hybrid DFT (HSE06) predicts that SnHgAgLiS4 (I-4) has a calculated min. direct gap of 1.89 eV and a calculated Eg^SOC of 1.88 eV.
HSE06+D3 gives ZnBi2B2O7 (P-421m) a calculated min. direct gap of 3.68 eV, a calculated Eg^SOC of 3.30 eV, a mass per unit volume of 7.60 g/cm³ and a formation energy with respect to competing phases of -6 meV atom⁻¹. Experimentally, ZnBi2B2O7 (orthorhombic, Pba2) has a density of 7.036 g/cm³ (single crystal). Experimentally, ZnBi2B2O7 (phase not stated) has a band gap of 3.03 eV.
DFT (r2SCAN) predicts that TiW2O6 (P42/mnm) has a net spin moment of 0.00 μB per atom.
DFT (r2SCAN) predicts that BeReTi2 (P4/mmm) has a cell volume per atom of 14.1 Å^3/atom.